Calculated properties

formula, space group, system, functional, remark, result
MoPt5, Cmmm, -, DFT-PBEsol, -, energy of formation -0.22 eV per atom
Bi3AsSe3Te3, R3m, -, optB86b-vdW, doubtful: it includes the strain energy of another functional's geometry, energy of formation -0.25 eV per atom
Cu3AsSe4, P-43m, -, DFT-PBEsol, -, volume 21.1 Å³ per atom
W2SnP, P4mm, -, DFT-PBEsol, -, volume 16.3 Å³ per atom
Ag5Sn, R32, -, DFT (r2SCAN), -, volume 18.2 Å³ per atom
Ta5Ru, Cmmm, +3% uniaxial strain along [100], PET-OMat-S (machine-learned potential), -, volume 17.6 Å³ per atom
Au2InGaTe4, P1, -, r2SCAN+rVV10, doubtful: it includes the strain energy of another functional's geometry, energy of mixing from AuGaTe2 and AuInTe2 in the P1 structure -19.35 meV/atom
Nb3Al3Si2C4, P-3m1, -, DFT-PBEsol, -, elastic constant C33 316.9 GPa; elastic constant C44 48.41 GPa; Poisson's ratio (Hill average) 0.309; longitudinal speed of sound in a polycrystal 7.401 km/s; transverse speed of sound in a polycrystal 3.888 km/s; elastic Debye temperature 561.6 K
LaTi2InC, P4/mmm, on the lattice of LaTi2AlC, SCAN+rVV10, -, spin polarisation near the Fermi level 27.82 %; largest spin moment on one atom 0.565 μB
Ba6Se3TeS2, C2/m, -1% biaxial strain in the (001) plane, DFT-PBEsol, -, "energy relative to the unstrained cell 1.813 meV/atom; mean in-plane stress, positive in tension -0.841 GPa"
Au2ZnSnTe4, I-42m, -, BEEF-vdW, -, density of states within about 0.2 eV of the Fermi level 0.226 states/eV per atom
AgBiOSe, P4/nmm, -, DFT (r2SCAN), -, hole mass (harmonic mean over directions) 0.457 m_e